Calculated properties

reaction EtCpH* → (EtCp)* + H* on Ru/Si-terminated CsCl-type RuSi(110), EtCpH: 1-ethylcyclopentadiene / RPBE//rev-vdW-DF2 / energy of the transition state relative to the gas-phase reactant: 1.10 eV
gallium mononitride in P6_3mc, no. 186, ordered alloy formed by replacing 1 out of every 6 Ga atoms with In, wurtzite, charge-neutral Ga5InN6 supercell, space group P31m, uniaxial tension along [0001], other stress components relaxed / r2SCAN / true tensile stress (at 13.8% tensile strain): 30.7 GPa / true tensile stress (at 15% tensile strain): 28.2 GPa
Al3Nb in I4/mmm, interstitial H, D022 structure / RPBE + defect scattering theory (remark: not checked against measurements; only the initial slope, as a whole at.% may add far less; may not be converged with the cell's size) / residual resistivity in the dilute limit (averaged over directions): 10.2 μΩ cm per at.%
amorphous SiO2 with 4.1 OH/nm², reaction AcOH → OAc* + H* (by O-H scission, opening one of the surface's Si-O bonds; AcOH = acetic acid), supercell area of 1.45 nm² / r2SCAN+rVV10 (remark: one patch of a glass that a learned potential made; the slab has a lower form) / Bader charge of the reacting Si atom at the transition state: 3.33 e / Bader charge of the reacting H atom at the transition state: 0.68 e
gas-phase dissociation BHMe → BH + CH3 / B2GP-PLYP-D3(BJ)//ωB97X-D3(BJ) (remark: not checked against measurements) / bond dissociation energy at 0 K: 3.64 eV
monoclinic zirconium(IV) oxide, interstitial Zr, q = -1, S = 1/2, approximately C1 symmetry / r2SCAN on HSE06 geometries / net spin on all the O atoms: 0.25 electrons / net spin on all the Zr atoms: 0.75 electrons
one Zn atom on free-standing monolayer 1H-MoS2 with O in place of one S of the upper face / rev-vdW-DF2 on r2SCAN+rVV10 geometries (remark: the same calculation in r2SCAN+rVV10 missed its lab check) / binding energy (at its deepest site, against the free atom, positive if bound): 0.27 eV / energy relative to the free atom (at the transition state for passing through): 5.34 eV / energy relative to an adatom on the pristine sheet (at its deepest site): -0.12 eV / energy relative to an adatom on the pristine sheet (at the transition state for passing through): 5.49 eV
amorphous multicomponent oxide with In, Ga and Zn cations in a mole ratio of 1:1:4, metal with a share of the trapped electrons at interstitial H (charge -1; with two electrons trapped on metals) / HSE06 ΔSCF on r2SCAN geometries (remark: not checked against measurements; a learned potential made the glass; without the cell's charged background, about 0.2 eV higher per unit of positive charge; most sites may ionize in a larger cell; some sites include a lasting rearrangement of the glass; most sites are probably less stable than at charge +1) / core-level Zn 2p binding-energy shift (relative to its element's mean in the defect-free film, mean over 9 sites where that is Zn): -0.20 eV / core-level Zn 2p binding-energy shift (relative to its element's mean in the defect-free film, lowest of 9 sites where that is Zn): -0.74 eV / core-level Zn 2p binding-energy shift (relative to its element's mean in the defect-free film, highest of 9 sites where that is Zn): 0.25 eV
amorphous InZnO_x (In/Zn = 1/3), O atom (bonded to 3 In and 1 Zn; 2.63 Å from the defect) at an O vacancy holding two H (charge +2; as one H on metal and a hydroxyl; the missing O was bonded to 1 In and 3 Zn; nearest metals Zn at 2.0 Å, Zn at 2.3 Å, Zn at 2.4 Å, In at 2.4 Å and Zn at 3.2 Å) / HSE06 on r2SCAN geometries (remark: such values missed their lab check; a learned potential made the glass; the sign means little, as η is near 1) / quadrupole coupling C_Q of ¹⁷O: 3.32 MHz
parallel-plate capacitor of wurtzite-type Al0.67Sc0.33N(0001) with both Mo(110) plates grounded, 8 cation planes thick, ordered alloy with zigzag chains of the rarer cation, bcc Mo strained to fit the film, abrupt single-domain model, with 2/3 N added for each outermost cation at its top interface, polarized toward the top interface, planes counted from the interface that the polarization points away from / r2SCAN+rVV10 (remark: not checked against measurements) / mean cation Bader charge in cation plane 1: 2.18 e / mean cation Bader charge in cation plane 2: 2.23 e / mean cation Bader charge in cation plane 3: 2.23 e / mean cation Bader charge in cation plane 4: 2.23 e / mean cation Bader charge in cation plane 5: 2.23 e / mean cation Bader charge in cation plane 6: 2.22 e
perovskite SrTiO3 with 3 Ba for Sr in 4 formula units, lowest arrangement found, stress-free, space group Pm, pseudocubic axes a ≤ b ≤ c, single domain at 0 K and fixed strain / PBEsol (remark: the same calculation in r2SCAN+rVV10 missed its lab check; a lower form of the perovskite cell exists; functionals disagree over twofold along one direction; the cell is polar, so this may be a frozen ferroelectric's response; omits the quantum motion that keeps real SrTiO3 non-polar) / lowest principal static permittivity: 45.4 / middle principal static permittivity: 89.6 / highest principal static permittivity: 100
copper in Fm-3m, no. 225, pulled along [111] under a steady isostatic pressure of 4 GPa, otherwise free to deform, stress and strain zeroed after pressurization / r2SCAN (remark: past the first instability in r2SCAN) / transverse strain (perpendicular to the load and to [1-10], at 12.5% tensile strain): -2.2 % / transverse strain (perpendicular to the load and to [1-10], at 15% tensile strain): -2.5 % / transverse strain (perpendicular to the load and to [1-10], at 17.5% tensile strain): -2.7 % / transverse strain (perpendicular to the load and to [1-10], at 18.1% tensile strain): -2.8 % / transverse strain (perpendicular to the load and to [1-10], at 18.8% tensile strain): -2.8 % / transverse strain (perpendicular to the load and to [1-10], at 20% tensile strain): -2.9 %
InAs (F-43m) at 6.25% Tl occupancy of the In site (1.1×10²¹ Tl atoms per cm³), periodic dopant array, charge state q = 0, cell fixed to the undoped r2SCAN+rVV10 lattice, no SOC / HSE06 on r2SCAN geometries (remark: this method missed its lab check) / computed change in the band gap on doping (between the host-like band edges): -0.100 eV
the reaction H2* → 2 H* on Si-terminated C54-TiSi2(111) / harmonic transition-state theory on optB88-vdW//rev-vdW-DF2 (remark: the same calculation in rev-vdW-DF2 missed its lab check on barriers; DFT didn't follow the whole path) / log10 of the forward rate constant in s⁻¹ (200 °C): 6.7 / log10 of the forward rate constant in s⁻¹ (300 °C): 7.1 / log10 of the forward rate constant in s⁻¹ (400 °C): 7.4 / log10 of the backward rate constant in s⁻¹ (300 °C, per site at unit coverages): 7.0 / log10 of the reaction probability per collision from the gas (300 °C): -4.1
Al2Sc in Fd-3m, off-center substitutional Cl at the Al site / LAK + defect scattering theory (remark: not checked against measurements) / residual resistivity in the dilute limit: 28.4 μΩ cm per at.%
HF-adsorbed β-Si3N4(0001) (0.7 HF per nm², starting termination 6.0 F and 6.0 NH per nm²), cell area 1.50 nm² / rev-vdW-DF2//r2SCAN+rVV10 / shift of the vacuum level from the unmodified surface (against the potential deep in the slab): 0.09 eV